Simulation summary

Formula & Symmetry & Method & Remark & ΔH$_{mix}$ relative to Sc$_{3}$In$_{2}$N$_{5}$ (I4/mmm) and Sc$_{3}$Al$_{2}$N$_{5}$ (I4/mmm) [meV per atom] \\
\hline
ordered Sc$_{0.6}$Al$_{0.3}$In$_{0.1}$N & Amm2, no. 38 & GGA-PBE & doubtful: the cell and its end members may not have kept one structure & 13.17 \\